First-principles data

formula, case, theory, time of maximum potential energy [fs], PKA displacement at the potential energy maximum [Å], closest approach between any two nitrogen atoms in the cell [Å], minimum N–O distance reached in the cell [Å], minimum N–Si distance reached in the cell [Å], closest approach between any two oxygen atoms in the cell [Å]
Si2N2O, "struck N lattice atom, sinoite structure, axes c < b < a, bonded to 3 Si, 200-atom cell at 0 K, kicked along [-0.82 0.89 1], 38° from pointing at a bonded neighbour, on a line that passes 1.0 Å from the O atom 2.5 Å ahead, one trajectory after a recoil of 20.6 eV", r2SCAN molecular dynamics, 48.0, 3.08, 1.42, 1.91, 1.32, 2.79